SrTa2O6 [C2/m], +1.5% biaxial strain in the (100) plane, other dimensions held | DFT-r2SCAN (remark: doubtful) | directionally averaged hole effective mass (harmonic mean) 1.334 m0
ScO2 [C2/m], biaxially strained by -1.2% in the (001) plane | TASK (remark: doubtful) | directionally averaged hole effective mass (harmonic mean) 2.379 m0